Formula  Symmetry  Case  Theory  Remark  Result
monoclinic intermetallic Fe5Ga  C2/m  -  r2SCAN+rVV10  -  density of states within about 0.4 eV of the Fermi level 0.541 states/eV per atom; spin polarisation near the Fermi level -38.84 %; largest spin moment on one atom 2.821 μB
rhombohedral calcium carbide (CaC6)  R-3m  point defect Zr(Ca), 1 in 8  r2SCAN+rVV10  -  density of states within about 0.4 eV of the Fermi level 0.175 states/eV per atom
ScIrGa  Pnma  -  OFR2  -  density of states within about 0.4 eV of the Fermi level 0.529 states/eV per atom
tetragonal dicobalt boride (Co2B)  I4/mcm  point defect Al(B), 1 in 8  LDA  -  density of states within about 0.4 eV of the Fermi level 1.129 states/eV per atom; spin polarisation near the Fermi level -38.83 %; net spin moment of the cell 11.96 μB; largest spin moment on one atom 0.852 μB
CsCl-type VRu  -  point defect Nb(V), 1 in 16  optPBE-vdW  -  density of states within about 0.4 eV of the Fermi level 1.497 states/eV per atom
rhombohedral Al8C3N4  R-3m  point defect S(N) (site 2 of 2), 1 in 12  GGA-PBEsol  -  density of states within about 0.4 eV of the Fermi level 0.099 states/eV per atom
hexagonal intermetallic Mg3In  P6_3/mmc  point defect Sn(In), 1 in 12  HSE12s  -  density of states within about 0.4 eV of the Fermi level 0.396 states/eV per atom
fcc gold  -  point defect Mo(Au), 1 in 27  GGA-PBEsol  -  density of states within about 0.4 eV of the Fermi level 0.381 states/eV per atom; spin polarisation near the Fermi level -1.72 %; net spin moment of the cell 3.206 μB; largest spin moment on one atom 2.002 μB
hexagonal niobium molybdenum aluminum carbide (Nb2Mo2AlC3)  P6_3/mmc  point defect P(C) (next to 3 Mo and 3 Nb), 16.7% P  HSE06  -  density of states within about 0.4 eV of the Fermi level 0.421 states/eV per atom
Zr5AlC2  P-6m2  neutral Al vacancy, 32-atom cell  LDA  -  density of states within about 0.4 eV of the Fermi level 0.685 states/eV per atom
antiperovskite Sc3InN  Pm-3m  point defect Lu(In), 25% Lu  BLYP  doubtful: the average over energy may be far from the value at the Fermi level itself, and can even change the other way  density of states within about 0.4 eV of the Fermi level 0.791 states/eV per atom
hexagonal intermetallic Ag2In  P-62m  -  LDA  doubtful: the k-mesh, or the interpolation on it, may be too coarse  density of states within about 0.4 eV of the Fermi level 0.294 states/eV per atom